Simulation summary

compound, space group, theory, remark, result
V3Rh2Ir3, Immm, r²SCAN, -, single-crystal elastic constant C44 196 GPa; single-crystal elastic constant C55 159 GPa; single-crystal elastic constant C66 182 GPa
Eu2ZnP2, Cmc21, r²SCAN, -, single-crystal elastic constant C44 25.0 GPa; single-crystal elastic constant C55 45.7 GPa; single-crystal elastic constant C66 46.9 GPa
PrAs2, P21/c, r²SCAN, -, single-crystal elastic constant C46 -2.4 GPa
Zr2RhPt, Amm2, r²SCAN, -, single-crystal elastic constant C11 241 GPa; single-crystal elastic constant C12 153 GPa; single-crystal elastic constant C13 164 GPa; single-crystal elastic constant C22 192 GPa; single-crystal elastic constant C23 131 GPa; single-crystal elastic constant C33 249 GPa
Sr2LaAgSe4, P2/m, r2SCAN+rVV10, -, single-crystal elastic constant C46 4.4 GPa
NiPt6Al2, Fmmm, r²SCAN, -, single-crystal elastic constant C44 82.5 GPa; single-crystal elastic constant C55 138 GPa; single-crystal elastic constant C66 92.0 GPa
La4Bi2N2S, C2/m, r2SCAN+rVV10, -, single-crystal elastic constant C11 66.2 GPa; single-crystal elastic constant C12 39.1 GPa; single-crystal elastic constant C13 11.0 GPa; single-crystal elastic constant C22 81.2 GPa; single-crystal elastic constant C23 51.5 GPa; single-crystal elastic constant C33 84.3 GPa
Ga2TeSeS, Cc, r2SCAN+rVV10, -, single-crystal elastic constant C46 -2.5 GPa
Sr2ZrSnO6, Fm-3m, r²SCAN, -, single-crystal elastic constant C11 328 GPa; single-crystal elastic constant C12 87.5 GPa; single-crystal elastic constant C44 84.6 GPa
K2ReI6, P2_1/c, r2SCAN+rVV10, -, single-crystal elastic constant C11 19.5 GPa; single-crystal elastic constant C12 10.1 GPa; single-crystal elastic constant C13 13.1 GPa; single-crystal elastic constant C22 18.8 GPa; single-crystal elastic constant C23 12.2 GPa; single-crystal elastic constant C33 20.9 GPa
MgV2O4, P1, r2SCAN+U, -, single-crystal elastic constant C45 -1.8 GPa; single-crystal elastic constant C46 -0.7 GPa; single-crystal elastic constant C56 18.4 GPa
Mg4Ni, I4/m, r²SCAN, -, single-crystal elastic constant C11 87.2 GPa; single-crystal elastic constant C12 18.1 GPa; single-crystal elastic constant C13 38.8 GPa; single-crystal elastic constant C33 102 GPa; single-crystal elastic constant C44 54.2 GPa; single-crystal elastic constant C66 32.4 GPa
Sc6CSe5, C2/m, r²SCAN, -, single-crystal elastic constant C11 159 GPa; single-crystal elastic constant C12 49.7 GPa; single-crystal elastic constant C13 57.1 GPa; single-crystal elastic constant C22 151 GPa; single-crystal elastic constant C23 54.3 GPa; single-crystal elastic constant C33 156 GPa
HfPd6Ag, P4/mmm, r²SCAN, -, single-crystal elastic constant C11 204 GPa; single-crystal elastic constant C12 155 GPa; single-crystal elastic constant C13 150 GPa; single-crystal elastic constant C33 210 GPa; single-crystal elastic constant C44 83.4 GPa; single-crystal elastic constant C66 89.5 GPa
wolframite-type MnMoO4, P2/c, r2SCAN+U, -, single-crystal elastic constant C11 198 GPa; single-crystal elastic constant C12 85.9 GPa; single-crystal elastic constant C13 104 GPa; single-crystal elastic constant C22 170 GPa; single-crystal elastic constant C23 88.9 GPa; single-crystal elastic constant C33 259 GPa
Eu5Pd2, C2/c, r²SCAN, -, single-crystal elastic constant C11 44.2 GPa; single-crystal elastic constant C12 18.9 GPa; single-crystal elastic constant C13 22.9 GPa; single-crystal elastic constant C22 40.4 GPa; single-crystal elastic constant C23 23.7 GPa; single-crystal elastic constant C33 51.8 GPa
KZr2F8, C2/m, r²SCAN, -, single-crystal elastic constant C44 34.1 GPa; single-crystal elastic constant C55 45.4 GPa; single-crystal elastic constant C66 30.4 GPa; single-crystal elastic constant C15 -7.2 GPa; single-crystal elastic constant C25 -18.8 GPa; single-crystal elastic constant C35 -28.3 GPa
HoGaO3, Pnma, r²SCAN, -, single-crystal elastic constant C44 99.1 GPa; single-crystal elastic constant C55 85.3 GPa; single-crystal elastic constant C66 134 GPa
SrCa2Te3, Immm, r2SCAN+rVV10, -, single-crystal elastic constant C11 72.3 GPa; single-crystal elastic constant C12 12.9 GPa; single-crystal elastic constant C13 34.2 GPa; single-crystal elastic constant C22 93.0 GPa; single-crystal elastic constant C23 12.8 GPa; single-crystal elastic constant C33 72.7 GPa
Ag5Sc2F12, C2/m, r²SCAN, elastically unstable, single-crystal elastic constant C44 -10.5 GPa; single-crystal elastic constant C55 8.5 GPa; single-crystal elastic constant C66 6.5 GPa; single-crystal elastic constant C15 2.5 GPa; single-crystal elastic constant C25 6.9 GPa; single-crystal elastic constant C35 5.6 GPa
BaAg2Ge2, I4/mmm, r²SCAN, -, single-crystal elastic constant C11 110 GPa; single-crystal elastic constant C12 29.4 GPa; single-crystal elastic constant C13 48.5 GPa; single-crystal elastic constant C33 101 GPa; single-crystal elastic constant C44 42.9 GPa; single-crystal elastic constant C66 28.0 GPa
GeO2, C2/c, r²SCAN, -, single-crystal elastic constant C11 92.2 GPa; single-crystal elastic constant C12 37.1 GPa; single-crystal elastic constant C13 23.9 GPa; single-crystal elastic constant C22 29.7 GPa; single-crystal elastic constant C23 8.6 GPa; single-crystal elastic constant C33 43.7 GPa
Li(N2H4)(BH4), Cc, r2SCAN+rVV10, -, single-crystal elastic constant C46 1.2 GPa
α-Ca3Al2N4, -, r²SCAN, -, single-crystal elastic constant C46 -17.8 GPa
Mg2PdBi, P4/mmm, r²SCAN, -, single-crystal elastic constant C11 103 GPa; single-crystal elastic constant C12 54.4 GPa; single-crystal elastic constant C13 51.0 GPa; single-crystal elastic constant C33 61.2 GPa; single-crystal elastic constant C44 7.9 GPa; single-crystal elastic constant C66 18.3 GPa
NbCrB3, Cmcm, r²SCAN, -, single-crystal elastic constant C44 236 GPa; single-crystal elastic constant C55 249 GPa; single-crystal elastic constant C66 226 GPa
RuTa2O7F, Cmmm, r²SCAN, -, single-crystal elastic constant C44 73.7 GPa; single-crystal elastic constant C55 69.8 GPa; single-crystal elastic constant C66 131 GPa
PdSb2, Pnnm, r²SCAN, -, single-crystal elastic constant C11 115 GPa; single-crystal elastic constant C12 65.3 GPa; single-crystal elastic constant C13 90.7 GPa; single-crystal elastic constant C22 182 GPa; single-crystal elastic constant C23 52.4 GPa; single-crystal elastic constant C33 129 GPa
CaCo(SO4)2, C2/m, r2SCAN+U, -, single-crystal elastic constant C44 43.7 GPa; single-crystal elastic constant C55 38.2 GPa; single-crystal elastic constant C66 23.6 GPa; single-crystal elastic constant C15 -14.3 GPa; single-crystal elastic constant C25 -2.3 GPa; single-crystal elastic constant C35 1.5 GPa
Ba2AgZn3, Cm, r²SCAN, -, single-crystal elastic constant C46 4.5 GPa
TaCoB, Pmmn, r²SCAN, -, single-crystal elastic constant C11 460 GPa; single-crystal elastic constant C12 194 GPa; single-crystal elastic constant C13 224 GPa; single-crystal elastic constant C22 508 GPa; single-crystal elastic constant C23 136 GPa; single-crystal elastic constant C33 484 GPa
SnTe2Se6, C2/m, r2SCAN+rVV10, -, single-crystal elastic constant C11 39.1 GPa; single-crystal elastic constant C12 21.4 GPa; single-crystal elastic constant C13 25.6 GPa; single-crystal elastic constant C22 91.2 GPa; single-crystal elastic constant C23 18.3 GPa; single-crystal elastic constant C33 48.4 GPa